DFT results

Crystal	System	Theory	Shortest Au–Br bond length [Å]	Longest Au–Br bond length [Å]	Au–O(H2O) bond length [Å]
[AuBr3(H2O)] in water	square-planar coordination, spin singlet	B3LYP-D4/C-PCM with no outer waters	2.415	2.477	2.132